First-principles data

* LaY (P63/mmc), (0001) surface plane: DFT (PBE) E_surf 0.84 J/m2
* LiNiGa2 (Fm-3m), (110) surface, no spin: r²SCAN+rVV10 E_surf 1.13 J/m2
* NbRh4 (R-3m), (01-15) surface: DFT (PBE) E_surf 1.81 J/m2
* CsLa2H2S2 (R-3m), (0001) surface plane: r2SCAN meta-GGA E_surf 0.41 J/m2